Simulation summary

[r2SCAN+rVV10] NH2 adsorbed on a fluorinated α-Al2O3(1-102) surface bearing 8.2 terminal F/nm² and 8.2 bridging F/nm², associative (non-dissociative) adsorption at 0.82 nm⁻² (remark: the surface is metastable, as it has a lower form; a bond of the surface opens): shortest interfacial N-Al bond, adsorbate N to substrate Al = 1.94 Å, largest Δd(N-H) on adsorption = -0.007 Å
[r2SCAN+rVV10] N2H4 adsorbed on the clean Al(111) surface, associative (non-dissociative) adsorption at 0.91 nm⁻²: shortest interfacial N-Al bond, adsorbate N to substrate Al = 2.09 Å, largest Δr(N–N) upon adsorption = 0.030 Å, largest Δd(N-H) on adsorption = 0.011 Å